First-principles data

1. KPtPb2 [R-3m, #166]: r2SCAN+rVV10 atomic volume 30.1 A^3/atom
2. BeMoO4 (beryllium molybdate) [P63mc, #186]: DFT (r2SCAN) atomic volume 19.7 A^3/atom
3. ThZrO4 [C2/c, #15], compare: mixture: PBE against the same mixture E(compound) − E(competing-phase mixture) in DFT-PBE 38 meV per atom
4. SnICl [Pmn21, #31]: hybrid DFT (HSE06) theoretical direct band gap 3.15 eV
5. Ti3Os [Pm-3n]: DFT-PBE total magnetic moment per atom 0.00 μB per atom
6. MoSI [F-43m, #216]: r2SCAN+D4 atomic volume 23.5 A^3/atom
7. KU2O6 [P4/nmm, #129]: DFT (r2SCAN) density ρ 6.71 g cm⁻³, E_hull (compound itself excluded from the hull) 29 meV per atom, cohesive energy (E_coh) 6.43 eV atom⁻¹
8. BaS2O7 (barium pyrosulfate) [C2, #5]: hybrid DFT (HSE06) theoretical direct band gap 7.03 eV, density ρ 3.57 g cm⁻³, E_hull (compound itself excluded from the hull) 43 meV per atom
9. Am2O2(CN2) [P-3m1, #164]: DFT (r2SCAN) theoretical direct band gap 0.66 eV
10. ordered Rb0.5K0.5MgF3 [P4/mmm, #123]: PBE0 theoretical direct band gap 10.46 eV, density ρ 3.61 g cm⁻³, E_hull (compound itself excluded from the hull) 1 meV per atom
11. Rb2OsCl6 [I4/mmm, #139]: r2SCAN+rVV10 density ρ 4.00 g cm⁻³, E_hull (compound itself excluded from the hull) -69 meV per atom, cohesive energy (E_coh) 3.53 eV atom⁻¹
12. EuPdZn [Pnma, #62]: DFT (r2SCAN) max. atomic moment 6.79 Bohr magnetons, Js 1.31 T, unsigned degree of spin polarisation at EF 41 %, energy by which FM order is favored over the best competing order 7 meV per magnetic atom
13. Ti3Os2Cu2 [I4/mmm, #139]: DFT-PBE atomic volume 14.2 A^3/atom
14. Li2Ca2BN3 [P63/mmc, #194]: DFT (r2SCAN) theoretical direct band gap 2.41 eV
15. CrVN2 [P-6m2, #187]: DFT-PBE shear modulus G 244.9 GPa, Young's modulus 593 GPa
16. Ra4FeO5 [Cmcm, #63]: r2SCAN+U theoretical direct band gap 1.95 eV
17. MnInZrF9 [P3m1, #156]: DFT (r2SCAN) formation energy -3.31 eV atom⁻¹
18. PdCl2 (palladium(II) chloride) [R-3m, #166]: hybrid DFT (HSE06) theoretical electronic band gap 2.31 eV
19. Li2MgF4 [Imma, #74]: the RPA on the volume (on PBEsol's orbitals) V_RPA 10.06 A^3/atom
20. Rb2PdO2 [Immm, #71]: r2SCAN+rVV10 theoretical electronic band gap 1.55 eV
21. Ba2Be2SnO6 [R-3m, #166]: DFT (r2SCAN) total magnetic moment per atom 0.00 μB per atom
22. BaRu2O5F2 [C2, #5]: a study of an altermagnet's splitting in HSE06 (with r2SCAN's k-mesh correction) HSE06-calculated average altermagnetic (AM) splitting of opposite-spin bands 0.097 eV
23. beta-BaZn2As2 [I4/mmm]: DFT (r2SCAN) formation energy -0.81 eV atom⁻¹
24. α-thorium disilicide: DFT (r2SCAN) shear modulus G 44 GPa, Young's modulus 117 GPa